crystal  system  theory  remark  ionization potential (IP) at the face with the higher vacuum level [eV]  depth of the valence band maximum below the lower of the two surface vacuum levels [eV]  electron affinity referenced to the higher of the slab's two vacuum levels [eV]  EA (lower-vacuum-level face) [eV]  calculated Eg (counting any surface states) [eV]
a free-standing (001) film of 6 cation layers cut from tetragonal (P42/nmc) HfO2  indexed on a 3.6 × 3.6 × 5.2 Å cell, with 1 × (O added as a peroxide) on each face per 25 Å² cell  HSE06 on r2SCAN+rVV10 geometries  not checked against measurements; it may have no barrier to the lower form; only metastable; the k-mesh can miss a band edge  8.36  8.25  2.66  2.55  5.70